DFT results

Task: estimate the DFT (r2SCAN) result for Mo incorporated on the Cr sublattice (MoCr) (site 5 of 5) in Ta$_3$Cr$_5$N$_4$ (space group P4mm) (x_Mo = 20%) (remark: doubtful).
Answer: mean density of states in a window of roughly ±0.4 eV centred on E$_F$ 0.295 states/eV per atom, spin polarization around the Fermi energy -12.08 %, net μ$_{spin}$ per cell 1.565 μB and largest on-site spin moment 2.494 μB

Q: What does DFT (r2SCAN) give for Sn incorporated on the Si sublattice (SnSi) (6-fold site) in Ni$_3$Si$_4$ (space group R$\bar{3}$m) (substituted fraction x = 1/16)?
A: The mean density of states in a window of roughly ±0.4 eV centred on E$_F$ is 0.297 states/eV per atom.

Task: estimate the hybrid DFT (HSE06) result for a neutral Pd vacancy defect (VPd) (4-fold site) in AgPd$_2$AuO$_4$ (space group P2/m) (24-site supercell, all Δμ = 0 relative to the elemental phases) (remark: doubtful: it includes the strain energy of another functional's geometry).
Answer: formation enthalpy 3.88 eV

Q: What does DFT-PBEsol give for the Lu$_2$ZrO$_5$(001) surface (space group Cmcm) (thickness t = 16.1 Å)?
A: The calculated direct band gap is 3.301 eV.